Relaxed structures from a DFT study of Sn on Si's site at the C core of the basal 90° Shockley partial in SiC (P63mc)

They can include metastable forms and reference structures, such as a clean host or a free molecule. Learned potentials proposed many of the starting structures, and made any amorphous part.

The defect in the dipole's cell (C448Si447Sn), relaxed in r2SCAN:
896
Lattice="19.5304 -20.1947 -1.4829 17.7455 20.1947 1.5496 0 0 12.3107" pbc="T T T"
C 7.008 -2.984 -0.086
Si 5.329 -2.257 -0.104
C 19.095 -17.97 -0.038
Si 20.891 -17.346 -0.04
C 20.979 -15.451 -0.014
C 15.687 -15.424 -0.016
Si 17.461 -14.801 -0.011
Si 22.772 -14.826 -0.007
C 17.498 -12.908 0.012
C 22.813 -12.92 0.021
Si 15.736 -12.276 0.013
Si 21.04 -12.286 0.019
Si 26.383 -12.3 0.042
C 10.429 -10.416 0.024
C 15.736 -10.397 0.033
C 21.051 -10.39 0.039
Si 13.963 -9.78 0.033
Si 19.271 -9.76 0.04
Si 24.616 -9.742 0.049
C 8.648 -7.953 0.005
Si 10.42 -7.359 0.038
C 31.812 -5.314 0.026
Si 6.933 -4.856 -0.034
Si 28.179 -4.572 0.036
C 33.734 -2.81 -0.01
C 28.169 -2.599 0.001
Si 31.966 -2.148 -0.025
C 26.395 -10.386 0.051
C 13.942 -7.901 0.052
C 19.25 -7.863 0.061
C 24.614 -7.826 0.065
C 29.973 -7.819 0.051
Si 15.697 -7.26 0.061
Si 21.022 -7.23 0.067
Si 26.398 -7.173 0.066
C 10.412 -5.51 0.063
C 15.646 -5.377 0.086
C 20.969 -5.338 0.089
C 26.383 -5.253 0.081
Si 12.14 -4.822 0.085
Si 17.394 -4.728 0.092
Si 22.738 -4.692 0.096
C 12.084 -2.938 0.133
C 17.281 -2.836 0.116
C 22.622 -2.798 0.126
Si 15.487 -2.221 0.125
Si 20.796 -2.187 0.121
Si 26.226 -2.074 0.133
C 20.581 -0.304 0.14
Si 18.775 0.323 0.131
Si 10.316 -2.42 0.154
C 15.266 -0.336 0.152
Si 13.442 0.277 0.195
Si 24.049 0.37 0.197
C 25.843 -0.219 0.302
C 9.893 -0.596 0.444
C 8.3 -0.566 1.102
C 29.62 -0.194 1.302
C 4.429 -2.883 1.444
Si 7.887 -2.398 1.441
Si 2.707 -2.217 1.447
C 2.918 -0.322 1.407
Si 4.74 0.287 1.36
Si 31.409 0.387 1.423
C 4.897 2.181 1.413
Si 6.723 2.764 1.414
Si 18.239 -17.333 1.504
C 23.652 -15.471 1.529
C 18.325 -15.441 1.525
Si 14.832 -14.777 1.526
Si 20.107 -14.812 1.53
C 14.856 -12.894 1.549
Si 7.766 -7.352 1.538
C 7.778 -5.496 1.521
C 30.998 -2.757 1.528
Si 34.667 -2.185 1.523
Si 29.208 -2.049 1.499
C 34.876 -0.291 1.486
Si 36.678 0.333 1.497
C 10.608 2.022 1.507
C 31.584 2.275 1.496
Si 33.357 2.882 1.509
Si 28.166 3.021 1.525
C 6.816 4.679 1.491
C 28.179 4.869 1.54
Si 8.618 5.331 1.546
Si 29.948 5.451 1.538
C 8.628 7.251 1.542
C 12.209 9.788 1.548
Si 10.43 10.446 1.543
C 15.799 12.311 1.529
C 21.099 12.282 1.533
Si 17.584 12.932 1.526
Si 22.871 12.885 1.534
Si 12.242 12.978 1.527
C 17.642 14.824 1.504
C 22.907 14.76 1.51
Si 14.098 15.487 1.501
Si 19.433 15.45 1.499
C 19.55 17.348 1.466
Si 17.807 17.995 1.467
C 20.149 -12.913 1.554
C 25.488 -12.939 1.576
Si 13.091 -12.272 1.55
Si 18.382 -12.283 1.555
Si 23.71 -12.292 1.566
C 13.088 -10.406 1.568
C 18.388 -10.394 1.575
C 23.723 -10.386 1.583
Si 11.313 -9.807 1.566
Si 16.613 -9.765 1.576
Si 21.941 -9.753 1.583
Si 27.29 -9.739 1.594
C 11.302 -7.946 1.577
C 16.589 -7.876 1.596
C 21.927 -7.849 1.602
C 27.295 -7.813 1.601
Si 13.054 -7.3 1.593
Si 18.352 -7.243 1.603
Si 23.705 -7.206 1.607
Si 29.079 -7.165 1.589
C 13.021 -5.426 1.62
C 18.296 -5.356 1.626
C 23.665 -5.308 1.628
C 29.092 -5.232 1.576
Si 9.542 -4.92 1.604
Si 14.755 -4.756 1.63
Si 20.055 -4.714 1.632
Si 30.924 -4.657 1.562
Si 25.445 -4.643 1.631
C 21.253 2.229 1.647
C 26.431 2.39 1.639
Si 12.338 2.765 1.626
Si 17.708 2.837 1.642
Si 22.99 2.877 1.646
C 12.241 4.675 1.606
C 17.619 4.726 1.612
C 22.924 4.761 1.611
Si 14.026 5.333 1.603
Si 19.383 5.365 1.608
Si 24.665 5.431 1.596
C 13.996 7.243 1.578
C 19.342 7.258 1.583
C 24.644 7.301 1.578
C 29.954 7.32 1.558
Si 12.21 7.878 1.567
Si 17.561 7.88 1.579
Si 22.87 7.894 1.579
Si 28.18 7.921 1.562
C 17.551 9.771 1.557
C 22.857 9.766 1.563
Si 15.777 10.409 1.55
Si 21.089 10.396 1.556
Si 26.397 10.379 1.566
C 9.556 -3.09 1.671
C 14.658 -2.865 1.662
C 19.937 -2.821 1.657
C 25.352 -2.744 1.669
Si 12.876 -2.27 1.681
Si 18.129 -2.202 1.657
Si 23.488 -2.156 1.67
C 17.926 -0.317 1.671
C 23.222 -0.278 1.722
Si 16.114 0.307 1.683
Si 21.422 0.338 1.683
C 15.947 2.201 1.651
C 12.598 -0.392 1.76
Si 10.74 0.16 1.859
Si 26.624 0.545 1.883
Si 7.434 0.172 2.747
Si 28.832 0.549 2.805
C 5.586 -0.383 2.875
C 19.096 -17.97 3.041
Si 20.891 -17.346 3.041
Si 6.933 -4.854 3.045
C 7.005 -2.98 2.994
Si 5.318 -2.268 2.973
C 32.235 -0.262 2.976
Si 2.063 0.319 2.957
Si 34.032 0.349 3.02
C 7.477 2.043 2.955
C 2.226 2.211 2.979
C 34.201 2.239 3.046
C 29.008 2.395 3.041
Si 4.036 2.825 2.974
Si 30.766 2.944 3.043
Si 5.926 5.336 3.031
C 14.975 14.842 3.044
C 20.286 14.805 3.043
Si 22.067 15.417 3.039
Si 16.777 15.465 3.039
C 16.892 17.363 3.012
C 20.979 -15.451 3.065
C 15.687 -15.424 3.061
Si 17.461 -14.801 3.067
Si 22.772 -14.826 3.072
C 17.498 -12.908 3.089
C 22.813 -12.92 3.099
Si 15.736 -12.276 3.091
Si 21.04 -12.286 3.097
Si 26.382 -12.299 3.126
C 10.429 -10.416 3.101
C 15.736 -10.397 3.11
C 21.051 -10.39 3.117
C 26.395 -10.385 3.129
Si 13.963 -9.78 3.111
Si 19.271 -9.76 3.118
Si 24.616 -9.742 3.127
C 8.648 -7.952 3.083
C 13.942 -7.902 3.129
C 19.25 -7.863 3.139
C 24.614 -7.826 3.143
C 29.973 -7.819 3.129
Si 10.421 -7.358 3.116
Si 15.697 -7.261 3.139
Si 21.022 -7.23 3.144
Si 26.398 -7.173 3.144
C 10.413 -5.51 3.14
C 31.812 -5.314 3.104
Si 28.179 -4.572 3.114
C 33.734 -2.81 3.068
C 28.169 -2.599 3.078
Si 31.966 -2.148 3.053
C 14.94 4.71 3.15
C 9.527 4.814 3.113
C 25.547 4.832 3.136
C 30.812 4.817 3.071
Si 11.337 5.339 3.132
Si 16.714 5.353 3.146
Si 22.033 5.382 3.146
Si 27.301 5.467 3.09
C 11.325 7.251 3.111
C 16.674 7.252 3.121
C 21.997 7.267 3.122
C 27.295 7.327 3.099
Si 9.53 7.877 3.095
Si 14.887 7.875 3.115
Si 20.221 7.883 3.119
Si 25.52 7.912 3.112
C 9.537 9.799 3.083
C 14.883 9.774 3.093
C 20.208 9.767 3.098
C 25.511 9.773 3.106
Si 13.106 10.422 3.087
Si 18.438 10.404 3.092
Si 23.738 10.385 3.098
C 13.127 12.333 3.069
C 18.457 12.299 3.069
C 23.739 12.258 3.079
Si 14.92 12.946 3.065
Si 20.233 12.917 3.067
C 15.647 -5.378 3.164
C 20.969 -5.338 3.167
C 26.383 -5.253 3.159
Si 12.14 -4.821 3.163
Si 17.394 -4.729 3.17
Si 22.738 -4.692 3.174
C 12.087 -2.937 3.211
C 17.282 -2.837 3.194
C 22.622 -2.798 3.204
Si 10.324 -2.403 3.235
Si 15.487 -2.222 3.204
Si 20.796 -2.187 3.198
Si 26.226 -2.074 3.21
C 15.264 -0.337 3.232
C 20.58 -0.304 3.218
Si 18.775 0.322 3.208
C 13.253 2.165 3.203
C 18.612 2.215 3.185
C 23.869 2.26 3.191
Sn 9.516 2.671 3.181
Si 15.028 2.816 3.186
Si 20.362 2.851 3.181
Si 25.571 2.971 3.175
C 20.279 4.738 3.152
Si 13.436 0.27 3.278
Si 24.049 0.37 3.274
C 25.843 -0.219 3.379
C 9.909 -0.558 3.535
C 8.31 -0.553 4.172
C 29.62 -0.194 4.379
Si 4.741 0.287 4.445
C 4.43 -2.882 4.527
Si 7.891 -2.39 4.518
Si 2.706 -2.217 4.528
C 2.918 -0.322 4.489
Si 31.409 0.387 4.501
C 4.896 2.181 4.518
Si 6.719 2.76 4.527
C 19.55 17.347 4.545
Si 17.806 17.994 4.545
C 17.999 19.89 4.518
Si 18.239 -17.333 4.582
C 23.65 -15.471 4.608
C 18.325 -15.441 4.603
Si 14.832 -14.776 4.604
Si 20.107 -14.812 4.608
C 14.856 -12.894 4.626
C 20.149 -12.912 4.631
Si 13.091 -12.272 4.628
Si 18.382 -12.283 4.632
Si 23.709 -12.293 4.644
C 13.088 -10.406 4.645
Si 11.313 -9.807 4.643
Si 7.767 -7.351 4.615
C 7.779 -5.495 4.598
Si 30.924 -4.657 4.64
C 30.998 -2.757 4.606
Si 34.667 -2.185 4.601
Si 29.208 -2.049 4.577
C 34.876 -0.291 4.564
Si 36.678 0.333 4.576
C 31.584 2.275 4.574
Si 33.357 2.882 4.587
Si 28.166 3.021 4.602
C 6.816 4.676 4.568
C 28.179 4.869 4.618
Si 8.617 5.333 4.65
Si 29.948 5.451 4.615
C 8.627 7.252 4.645
C 29.954 7.32 4.636
Si 12.21 7.878 4.65
Si 28.18 7.921 4.64
C 12.209 9.788 4.631
C 17.551 9.771 4.635
C 22.857 9.766 4.64
Si 10.43 10.446 4.622
Si 15.777 10.409 4.629
Si 21.089 10.396 4.633
Si 26.398 10.379 4.643
C 15.799 12.311 4.607
C 21.099 12.282 4.611
Si 17.584 12.931 4.604
Si 22.871 12.886 4.612
Si 12.242 12.978 4.606
C 17.642 14.824 4.582
C 22.906 14.762 4.588
Si 19.432 15.45 4.577
Si 14.098 15.487 4.579
C 25.484 -12.942 4.654
C 18.388 -10.394 4.653
C 23.724 -10.387 4.661
Si 16.613 -9.765 4.654
Si 21.941 -9.753 4.661
Si 27.291 -9.741 4.672
C 11.303 -7.946 4.655
C 16.589 -7.876 4.675
C 21.928 -7.85 4.68
C 27.296 -7.814 4.679
Si 13.054 -7.3 4.67
Si 18.352 -7.243 4.681
Si 23.706 -7.207 4.685
Si 29.08 -7.166 4.667
C 13.021 -5.426 4.698
C 18.296 -5.356 4.704
C 23.665 -5.309 4.706
C 29.092 -5.232 4.654
Si 9.542 -4.918 4.679
Si 14.756 -4.756 4.708
Si 20.055 -4.714 4.71
Si 25.445 -4.643 4.709
C 9.559 -3.086 4.744
C 14.659 -2.866 4.741
C 19.937 -2.821 4.735
C 25.352 -2.744 4.747
Si 18.13 -2.202 4.735
Si 23.488 -2.156 4.747
C 17.927 -0.317 4.749
C 15.948 2.201 4.73
C 21.253 2.229 4.725
C 26.431 2.39 4.716
Si 17.709 2.837 4.719
Si 22.99 2.877 4.724
C 12.24 4.673 4.682
C 17.619 4.726 4.69
C 22.924 4.761 4.689
Si 14.026 5.333 4.683
Si 19.383 5.365 4.686
Si 24.665 5.431 4.674
C 13.995 7.242 4.658
C 19.342 7.258 4.661
C 24.644 7.301 4.655
Si 17.561 7.88 4.656
Si 22.87 7.894 4.657
Si 12.878 -2.271 4.762
C 12.599 -0.396 4.848
C 23.222 -0.278 4.8
Si 16.114 0.307 4.762
Si 21.422 0.338 4.761
Si 12.35 2.764 4.757
C 10.624 2.025 4.895
Si 10.739 0.148 5.003
Si 26.624 0.545 4.961
Si 7.492 0.204 5.823
Si 28.832 0.549 5.883
C 5.616 -0.362 5.951
Si 2.063 0.32 6.037
C 7.685 2.104 6.038
C 19.095 -17.97 6.12
Si 20.89 -17.345 6.12
C 20.979 -15.45 6.143
C 15.687 -15.424 6.139
Si 17.46 -14.801 6.145
Si 6.934 -4.854 6.122
C 7.01 -2.981 6.07
C 33.734 -2.81 6.146
Si 5.331 -2.256 6.05
Si 31.966 -2.148 6.131
C 32.235 -0.262 6.053
Si 34.032 0.349 6.098
C 2.224 2.212 6.062
C 34.201 2.24 6.124
C 29.008 2.395 6.119
Si 4.032 2.826 6.06
Si 30.766 2.944 6.121
C 30.811 4.817 6.149
Si 5.925 5.334 6.11
C 13.127 12.333 6.148
C 18.457 12.299 6.147
Si 14.92 12.946 6.143
Si 20.233 12.917 6.145
C 14.975 14.842 6.122
C 20.286 14.805 6.121
Si 22.067 15.418 6.119
Si 16.777 15.465 6.117
C 16.892 17.363 6.09
Si 22.772 -14.825 6.151
C 17.498 -12.908 6.167
C 22.812 -12.92 6.177
Si 15.735 -12.276 6.169
Si 21.039 -12.285 6.175
Si 26.388 -12.312 6.2
C 10.429 -10.416 6.179
C 15.736 -10.397 6.188
C 21.051 -10.39 6.195
C 26.399 -10.394 6.207
Si 13.963 -9.78 6.188
Si 19.271 -9.76 6.196
Si 24.618 -9.746 6.204
C 8.648 -7.953 6.16
C 13.942 -7.901 6.207
C 19.25 -7.863 6.216
C 24.615 -7.829 6.22
C 29.974 -7.82 6.208
Si 10.42 -7.359 6.193
Si 15.697 -7.26 6.217
Si 21.022 -7.23 6.222
Si 26.399 -7.174 6.222
C 10.412 -5.51 6.217
C 15.647 -5.377 6.243
C 20.969 -5.339 6.244
C 26.383 -5.254 6.236
C 31.812 -5.314 6.182
Si 12.14 -4.823 6.242
Si 17.394 -4.729 6.248
Si 28.179 -4.572 6.191
C 28.169 -2.599 6.156
C 9.53 4.627 6.193
C 14.943 4.711 6.228
C 20.279 4.738 6.229
C 25.547 4.832 6.213
Si 11.324 5.299 6.211
Si 16.715 5.355 6.224
Si 22.033 5.382 6.223
Si 27.301 5.467 6.168
C 11.31 7.226 6.187
C 16.675 7.253 6.199
C 21.998 7.268 6.2
C 27.296 7.327 6.177
Si 9.531 7.88 6.177
Si 14.888 7.874 6.193
Si 20.222 7.884 6.197
Si 25.521 7.912 6.19
C 9.538 9.799 6.163
C 14.883 9.774 6.171
C 20.208 9.767 6.176
C 25.511 9.773 6.183
Si 13.107 10.422 6.166
Si 18.439 10.404 6.17
Si 23.738 10.385 6.176
C 23.739 12.258 6.156
Si 22.738 -4.692 6.252
C 12.086 -2.94 6.29
C 17.282 -2.837 6.273
C 22.622 -2.798 6.282
Si 10.321 -2.42 6.319
Si 15.488 -2.222 6.283
Si 20.796 -2.187 6.276
Si 26.226 -2.074 6.288
C 15.267 -0.337 6.312
C 20.581 -0.304 6.296
Si 18.776 0.322 6.286
C 13.283 2.168 6.297
C 18.612 2.215 6.262
C 23.869 2.26 6.269
Si 9.562 2.684 6.266
Si 15.042 2.818 6.272
Si 20.362 2.851 6.259
Si 25.571 2.971 6.253
Si 13.445 0.274 6.36
Si 24.049 0.37 6.352
C 25.843 -0.219 6.457
C 9.902 -0.592 6.62
C 8.31 -0.564 7.254
C 29.62 -0.194 7.457
Si 4.756 0.292 7.519
C 4.434 -2.877 7.601
Si 7.888 -2.396 7.597
Si 2.71 -2.215 7.604
C 2.927 -0.319 7.564
C 34.876 -0.291 7.642
Si 31.409 0.387 7.578
C 4.932 2.184 7.582
Si 6.775 2.768 7.591
C 6.819 4.678 7.647
C 19.55 17.348 7.624
Si 17.807 17.995 7.624
C 18 19.891 7.597
Si 18.237 -17.332 7.659
C 23.654 -15.47 7.684
C 18.324 -15.441 7.68
Si 14.832 -14.776 7.682
Si 20.106 -14.811 7.685
C 14.856 -12.894 7.704
C 20.148 -12.912 7.709
C 25.486 -12.943 7.731
Si 13.091 -12.272 7.706
Si 18.381 -12.282 7.71
Si 23.71 -12.293 7.721
C 13.088 -10.406 7.723
C 18.387 -10.394 7.73
C 23.724 -10.388 7.738
Si 11.313 -9.808 7.721
Si 16.613 -9.765 7.731
Si 21.941 -9.754 7.738
Si 27.291 -9.744 7.749
C 11.302 -7.947 7.732
Si 7.766 -7.353 7.693
Si 13.054 -7.3 7.748
Si 29.08 -7.166 7.745
C 7.777 -5.498 7.676
C 29.092 -5.232 7.732
Si 30.923 -4.657 7.718
C 30.997 -2.757 7.683
Si 34.667 -2.185 7.679
Si 29.208 -2.049 7.655
Si 36.678 0.333 7.654
C 31.584 2.275 7.652
Si 33.356 2.882 7.665
Si 28.166 3.021 7.68
C 28.179 4.869 7.695
Si 8.627 5.289 7.716
Si 29.948 5.451 7.693
C 8.636 7.223 7.711
C 13.993 7.24 7.734
C 19.342 7.258 7.739
C 24.644 7.301 7.733
C 29.954 7.32 7.714
Si 12.205 7.867 7.725
Si 17.561 7.88 7.734
Si 22.87 7.894 7.734
Si 28.18 7.921 7.717
C 12.207 9.781 7.706
C 17.552 9.772 7.713
C 22.857 9.766 7.718
Si 10.431 10.445 7.7
Si 15.777 10.408 7.706
Si 21.089 10.396 7.711
Si 26.397 10.379 7.721
C 15.8 12.311 7.685
C 21.099 12.283 7.689
Si 17.584 12.932 7.682
Si 22.871 12.885 7.69
Si 12.242 12.979 7.684
C 17.643 14.824 7.66
C 22.907 14.761 7.666
Si 14.098 15.487 7.657
Si 19.433 15.451 7.655
C 16.589 -7.876 7.752
C 21.928 -7.85 7.758
C 27.296 -7.816 7.757
Si 18.352 -7.243 7.759
Si 23.707 -7.208 7.763
C 13.02 -5.427 7.776
C 18.296 -5.356 7.782
C 23.666 -5.309 7.783
Si 9.541 -4.924 7.759
Si 14.754 -4.754 7.786
Si 20.055 -4.714 7.788
Si 25.445 -4.643 7.786
C 9.554 -3.097 7.826
C 14.654 -2.861 7.819
C 19.937 -2.821 7.812
C 25.352 -2.744 7.824
Si 12.87 -2.263 7.839
Si 18.13 -2.202 7.813
Si 23.488 -2.156 7.825
C 17.928 -0.317 7.828
Si 16.117 0.308 7.841
Si 21.423 0.339 7.838
C 10.516 2.081 7.833
C 15.956 2.201 7.812
C 21.254 2.23 7.802
C 26.431 2.39 7.794
Si 12.315 2.766 7.81
Si 17.713 2.838 7.799
Si 22.991 2.877 7.801
C 12.241 4.671 7.76
C 17.621 4.727 7.768
C 22.924 4.761 7.766
Si 14.025 5.331 7.76
Si 19.384 5.366 7.763
Si 24.666 5.432 7.751
C 12.583 -0.38 7.922
C 23.222 -0.278 7.877
Si 26.624 0.545 8.039
Si 10.708 0.179 8.055
Si 7.492 0.204 8.902
C 5.618 -0.361 9.029
Si 28.832 0.549 8.961
C 7.008 -2.982 9.148
Si 5.331 -2.255 9.128
C 32.234 -0.262 9.131
Si 2.068 0.321 9.111
C 7.683 2.104 9.12
C 2.234 2.213 9.134
Si 4.05 2.826 9.129
C 19.095 -17.97 9.194
Si 20.89 -17.345 9.192
C 20.979 -15.45 9.219
C 15.687 -15.424 9.217
Si 17.46 -14.801 9.222
Si 22.772 -14.825 9.226
C 17.498 -12.908 9.245
Si 15.735 -12.276 9.246
C 8.648 -7.954 9.238
Si 6.933 -4.855 9.2
C 33.733 -2.81 9.223
C 28.169 -2.599 9.234
Si 31.966 -2.148 9.208
Si 34.032 0.35 9.175
C 34.2 2.24 9.201
C 29.008 2.395 9.197
Si 30.766 2.944 9.198
C 30.811 4.817 9.226
Si 5.928 5.334 9.188
Si 27.301 5.467 9.246
Si 9.531 7.868 9.25
C 9.538 9.792 9.238
C 14.883 9.773 9.248
Si 13.106 10.419 9.242
Si 18.439 10.404 9.247
C 13.127 12.331 9.225
C 18.457 12.3 9.225
C 23.739 12.257 9.234
Si 14.92 12.946 9.22
Si 20.234 12.918 9.223
C 14.975 14.842 9.199
C 20.288 14.807 9.199
Si 22.069 15.421 9.195
Si 16.777 15.465 9.195
C 16.892 17.363 9.168
C 22.812 -12.919 9.253
Si 21.039 -12.285 9.252
Si 26.388 -12.312 9.277
C 10.429 -10.416 9.257
C 15.736 -10.397 9.266
C 21.051 -10.39 9.272
C 26.399 -10.393 9.284
Si 13.963 -9.78 9.266
Si 19.271 -9.76 9.274
Si 24.618 -9.745 9.282
C 13.942 -7.902 9.285
C 19.251 -7.863 9.294
C 24.615 -7.829 9.298
C 29.973 -7.82 9.284
Si 10.421 -7.36 9.271
Si 15.697 -7.26 9.294
Si 21.022 -7.23 9.3
Si 26.399 -7.174 9.299
C 10.413 -5.513 9.295
C 15.646 -5.376 9.32
C 20.969 -5.339 9.322
C 26.383 -5.254 9.314
C 31.812 -5.314 9.259
Si 12.139 -4.822 9.318
Si 17.394 -4.728 9.325
Si 22.738 -4.692 9.329
Si 28.179 -4.572 9.269
C 17.28 -2.836 9.35
C 18.617 2.215 9.34
C 23.869 2.26 9.347
Si 9.547 2.691 9.301
Si 15.031 2.817 9.341
Si 20.365 2.852 9.337
Si 25.571 2.971 9.331
C 9.528 4.627 9.274
C 14.941 4.71 9.305
C 20.28 4.738 9.307
C 25.547 4.832 9.291
Si 11.323 5.297 9.289
Si 16.715 5.354 9.301
Si 22.034 5.382 9.301
C 11.312 7.222 9.266
C 16.674 7.253 9.276
C 21.998 7.268 9.277
C 27.296 7.327 9.255
Si 14.886 7.873 9.27
Si 20.222 7.884 9.274
Si 25.521 7.912 9.268
C 20.208 9.767 9.253
C 25.511 9.772 9.261
Si 23.738 10.385 9.254
C 12.084 -2.937 9.367
C 22.623 -2.798 9.359
Si 10.319 -2.414 9.391
Si 15.485 -2.22 9.36
Si 20.796 -2.187 9.354
Si 26.226 -2.074 9.366
C 15.262 -0.335 9.387
C 20.582 -0.304 9.373
Si 13.434 0.277 9.433
Si 18.778 0.323 9.364
Si 24.049 0.37 9.43
C 13.257 2.169 9.357
C 25.843 -0.219 9.535
C 9.897 -0.582 9.687
C 8.308 -0.563 10.333
C 29.62 -0.194 10.535
C 2.926 -0.319 10.642
Si 4.755 0.292 10.596
Si 18.239 -17.333 10.736
C 4.434 -2.877 10.679
Si 7.888 -2.396 10.674
Si 2.71 -2.215 10.681
Si 29.208 -2.049 10.732
C 34.876 -0.291 10.719
Si 36.678 0.333 10.729
Si 31.409 0.387 10.656
C 4.931 2.183 10.659
C 31.584 2.275 10.73
Si 6.774 2.767 10.668
Si 33.357 2.882 10.742
C 6.818 4.678 10.725
C 17.643 14.824 10.737
C 22.907 14.762 10.743
Si 14.098 15.487 10.734
Si 19.433 15.451 10.732
C 19.552 17.349 10.7
Si 17.808 17.995 10.701
C 18.003 19.891 10.674
C 23.651 -15.47 10.76
C 18.325 -15.441 10.758
Si 14.832 -14.776 10.76
Si 20.107 -14.812 10.762
C 14.856 -12.894 10.782
C 20.149 -12.912 10.787
C 25.484 -12.941 10.808
Si 13.091 -12.272 10.783
Si 18.381 -12.283 10.788
Si 23.709 -12.293 10.798
C 13.088 -10.406 10.801
C 18.388 -10.394 10.808
C 23.724 -10.387 10.816
Si 11.313 -9.808 10.799
Si 16.613 -9.765 10.809
Si 21.941 -9.753 10.816
Si 27.291 -9.741 10.826
C 11.302 -7.947 10.81
C 16.589 -7.876 10.83
C 21.928 -7.849 10.835
C 27.296 -7.814 10.834
Si 7.766 -7.353 10.771
Si 13.054 -7.3 10.826
Si 18.352 -7.243 10.836
Si 23.706 -7.207 10.84
Si 29.079 -7.166 10.822
C 7.778 -5.499 10.753
C 29.092 -5.232 10.809
Si 9.541 -4.924 10.834
Si 30.924 -4.657 10.795
C 30.998 -2.757 10.761
Si 34.667 -2.185 10.756
Si 28.166 3.021 10.758
C 12.24 4.672 10.838
C 17.621 4.727 10.845
C 22.924 4.761 10.844
C 28.179 4.869 10.773
Si 8.627 5.289 10.793
Si 14.025 5.332 10.837
Si 19.384 5.366 10.841
Si 24.666 5.431 10.829
Si 29.948 5.451 10.771
C 8.636 7.223 10.787
C 13.994 7.24 10.812
C 19.342 7.258 10.816
C 24.644 7.301 10.811
C 29.954 7.32 10.791
Si 12.205 7.867 10.803
Si 17.561 7.88 10.811
Si 22.87 7.894 10.812
Si 28.18 7.921 10.795
C 12.208 9.782 10.783
C 17.552 9.772 10.79
C 22.857 9.765 10.795
Si 10.431 10.445 10.775
Si 15.778 10.409 10.783
Si 21.089 10.396 10.789
Si 26.397 10.379 10.799
C 15.8 12.311 10.762
C 21.099 12.283 10.766
Si 17.584 12.932 10.759
Si 22.871 12.885 10.768
Si 12.242 12.978 10.76
C 13.02 -5.427 10.853
C 18.296 -5.356 10.859
C 23.665 -5.309 10.861
Si 14.753 -4.754 10.863
Si 20.055 -4.714 10.865
Si 25.445 -4.643 10.864
C 9.554 -3.096 10.898
C 14.653 -2.861 10.896
C 19.937 -2.821 10.89
C 25.352 -2.744 10.902
Si 12.868 -2.263 10.916
Si 18.13 -2.202 10.89
Si 23.488 -2.156 10.903
C 17.927 -0.317 10.904
Si 16.116 0.308 10.916
Si 21.423 0.339 10.917
C 10.513 2.083 10.862
C 15.955 2.201 10.881
C 21.254 2.23 10.881
C 26.431 2.39 10.872
Si 12.313 2.767 10.879
Si 17.712 2.838 10.873
Si 22.991 2.877 10.88
C 12.582 -0.379 10.998
C 23.222 -0.278 10.955
Si 10.706 0.181 11.123
Si 26.624 0.545 11.116
Si 7.488 0.203 11.981
Si 28.832 0.549 12.038
C 5.613 -0.362 12.108
C 32.235 -0.262 12.208
Si 2.063 0.32 12.187
C 7.682 2.103 12.2
C 2.224 2.212 12.207
Si 4.032 2.826 12.198
C 16.892 17.363 12.245
Si 34.032 0.349 12.253
C 34.201 2.24 12.279
C 29.008 2.395 12.275
Si 9.559 2.686 12.344
Si 30.766 2.944 12.276
C 30.811 4.817 12.304
Si 5.925 5.336 12.264
Si 27.301 5.467 12.323
C 11.311 7.227 12.345
C 27.296 7.327 12.333
Si 9.531 7.88 12.322
Si 14.888 7.874 12.347
Si 25.521 7.912 12.345
C 9.538 9.799 12.313
C 14.883 9.774 12.325
C 20.208 9.767 12.331
C 25.511 9.772 12.339
Si 13.107 10.422 12.318
Si 18.439 10.404 12.325
Si 23.738 10.384 12.331
C 13.127 12.333 12.301
C 18.457 12.299 12.302
C 23.739 12.257 12.312
Si 14.92 12.946 12.297
Si 20.234 12.917 12.301
C 14.975 14.842 12.277
C 20.288 14.806 12.276
Si 22.068 15.42 12.273
Si 16.777 15.466 12.272
C 13.278 2.171 12.42
C 18.612 2.215 12.418
C 23.869 2.26 12.425
Si 15.039 2.819 12.411
Si 20.362 2.851 12.414
Si 25.572 2.971 12.409
C 9.53 4.628 12.353
C 14.943 4.711 12.382
C 20.279 4.738 12.385
C 25.547 4.832 12.369
Si 11.323 5.3 12.367
Si 16.715 5.355 12.378
Si 22.033 5.382 12.379
C 16.675 7.253 12.353
C 21.998 7.267 12.355
Si 20.222 7.883 12.352
C 18 19.891 13.75
